At the GGA-PBEsol level, Ru4Al3Si in Pmmm shows a bulk resistivity at room temperature of 8 μΩ·cm.
At the GGA-PBEsol level, TaZrC in P31m, #157 shows a bulk resistivity at room temperature of 100 μΩ·cm.
According to GGA-PBEsol, ZrNbN2 in P-6, #174 (at the lattice parameters of ZrWN2) has a bulk resistivity at room temperature of 73 μΩ·cm.
At the r²SCAN level, LaRu2In2B in P4/mmm, #123 shows a bulk resistivity at room temperature of 36 μΩ·cm.
At the GGA-PBEsol level, hexagonal MoP (under biaxial strain of +2% in the (11-20) plane) shows a bulk resistivity at room temperature of 12 μΩ·cm.
At the GGA-PBEsol level, CuNiZn2 in P4/mmm, #123 shows a bulk resistivity at room temperature of 6 μΩ·cm.
According to r²SCAN, HfTaCN in Pmma, #51 (at the lattice parameters of HfZrCN) has a bulk resistivity at room temperature of 52 μΩ·cm.
At the GGA-PBEsol level, W4ZnGeC2 in P-6m2, #187 shows a bulk resistivity at room temperature of 33 μΩ·cm.
At the GGA-PBEsol level, BaY in P-6m2 (remark: doubtful) shows a bulk resistivity at room temperature of 104 μΩ·cm.
According to r²SCAN, CuPdIn in C2/m, #12 has a bulk resistivity at room temperature of 9 μΩ·cm.
At the r²SCAN level, Ca2La2Ir in P4/mmm, #123 shows a bulk resistivity at room temperature of 53 μΩ·cm.
At the GGA-PBEsol level, ordered Hf0.5Ti0.5N in Pmma, #51 shows a bulk resistivity at room temperature of 22 μΩ·cm.